We ran r2SCAN meta-GGA on the orthorhombic Ag1 Eu1 Mg2(010) surface (Cmcm) (remark: on (010), next to Eu and Mg) and found that its energy of NH3's fragments side by side in r2SCAN is -1.90 eV.
When monoclinic Ag1 Ba1 Mg11 (C2/m) is calculated with r2SCAN meta-GGA, the density is 2.67 g/cm³, the energy above competing phases is 17 meV/atom, the cohesive energy is 1.90 eV/atom and the states at Fermi level is 0.45 per eV per atom.
We ran r2SCAN meta-GGA on the delta-Ga2O3(111) surface and found that its ionization energy is 7.2 eV.
We ran r2SCAN+rVV10 on cubic Al4 Ga4 Sb6 Sn1 Te1 (F-43m) (no spin) and found that its density is 4.85 g/cm³, its cohesive energy is 3.28 eV/atom and its states at Fermi level is 0.015 per eV per atom.
We ran r2SCAN meta-GGA on a dilute H solute in Nb3N (Pnma) and found that its heat of solution of H on N's site is 0.62 eV, its heat of solution of H on N's site at saturation is 1.23 eV and its change of volume by one atom of H on N's site is -1.6 Å³.
We ran r2SCAN meta-GGA on Ba3YMg4 (P4/mmm) and found that its bulk modulus is 21 GPa.
We ran r2SCAN meta-GGA on Hf7OsO16 (Fm-3m) and found that its volume is 11 Å³/atom.
We ran r2SCAN meta-GGA on monoclinic B4 Co1 Mn3 (Pm) and found that its volume is 8 Å³/atom.
When a neutral N vacancy in La6Pb3N2 (I4/mmm) is calculated with r2SCAN meta-GGA, the change of the net moment by a vacancy is 0.00 μB.
When triclinic Li9 Nb14 S28 (P-1) is calculated with r2SCAN meta-GGA, the shear modulus is 47 GPa and the Young's modulus is 115 GPa.
We ran r2SCAN meta-GGA on cubic Cu1 Ta26 (Im-3m) (no spin) and found that its volume is 18 Å³/atom.
We ran r2SCAN meta-GGA on orthorhombic Ge3 Zr2 (Fmmm) and found that its energy of formation is -0.7 eV/atom.
When orthorhombic Cl1 N1 Zn2 (Pna21) is calculated with r2SCAN meta-GGA, the energy of formation is -0.6 eV/atom.
We ran r2SCAN meta-GGA on the tetragonal Ga8 Ni1 Sc2(101) surface (P4/mmm) (no spin) and found that its surface energy is 1.1 J/m2.
We ran HSE06 hybrid DFT on monoclinic Co1 Li3 Mn2 O6 (C2) and found that its computed least direct gap is 2.68 eV.
When Sr(N3)2 (P21/m) is calculated with r2SCAN+rVV10, the energy of formation is -0.3 eV/atom. Experiment gives Sr(N3)2 (Fddd) a formation enthalpy of 8.8 kJ/mol (298 K).
We ran r2SCAN meta-GGA on In8Cr(PF6)7F6 (P1) and found that its density is 3.65 g/cm³, its energy above competing phases is 83 meV/atom and its cohesive energy is 4.00 eV/atom.
We ran r2SCAN+rVV10 on tetragonal Ag2 Mg1 Si1 Te4 (I-42m) and found that its density is 5.25 g/cm³, its energy above competing phases is 30 meV/atom and its cohesive energy is 3.17 eV/atom.
When hexagonal perovskite Ba5Nb4O15 is calculated with the study of doping limits (r2SCAN, against HSE06's band edges), the n-type doping limit below the conduction-band bottom is -0.065 eV and the p-type doping limit above the valence-band top is 1.41 eV.
We ran HSE06 hybrid DFT on tetragonal Be2 P2 Sr1 (I4/mmm) and found that its computed band gap is 1.3 eV.
When hexagonal Rb3Bi is calculated with optB86b-vdW, the volume is 50 Å³/atom.
When CdSnSbP (I212121) is calculated with HSE06 hybrid DFT, the computed least direct gap is 0.38 eV and the computed band gap with spin-orbit coupling is 0.22 eV.
We ran r2SCAN meta-GGA on Li4Ti3Nb2V3O16 (Cm) and found that its volume is 10 Å³/atom.
When NiAs-type NbS (face: (0 0 1)) is calculated with r2SCAN+rVV10, the surface energy of the lowest termination of (001) is 0.82 J/m² and the work function of the lowest termination of (001) is 5.51 eV.